First-principles data

* the gas-phase dissociative ionization e⁻ + VH(OEt)3 → V(OEt)3 + H⁺ + 2 e⁻: ωB97M-V//ωB97X-D3(BJ) (remark: not checked against measurements) thermochemical reaction threshold ΔE(0 K) 15.59 eV
* gas-phase dissociative electron attachment e⁻ + CrO2(NMe2)2 → CrO(NMe2)2⁻ + O: PBE0-D3(BJ)//ωB97X-D3(BJ) (remark: not checked against measurements; the double hybrid and the other functionals disagree) thermochemical reaction threshold ΔE(0 K) 3.41 eV
* gas-phase dissociative electron attachment e⁻ + TeMe(NiPr2) → TeMe + NiPr2⁻: r²SCAN-D4//ωB97X-D3(BJ) (remark: not checked against measurements) thermochemical reaction threshold ΔE(0 K) 0.79 eV
* gas-phase dissociative ionization e⁻ + TeMePh → TePh + CH3⁺ + 2 e⁻: ωB97M-V//ωB97X-D3(BJ) (remark: not checked against measurements) thermochemical reaction threshold ΔE(0 K) 11.86 eV
* gas-phase ion-pair formation e⁻ + CuCl(NMe3) → Cu(NMe3)⁺ + Cl⁻ + e⁻: CCSD(T)//ωB97X-D3(BJ) (remark: not checked against measurements) thermochemical reaction threshold ΔE(0 K) 7.07 eV
* gas-phase dissociative electron attachment e⁻ + GeEt2Cl2 → GeEtCl2 + C2H5⁻: CCSD(T)//ωB97X-D3(BJ) (remark: not checked against measurements) thermochemical reaction threshold ΔE(0 K) 3.54 eV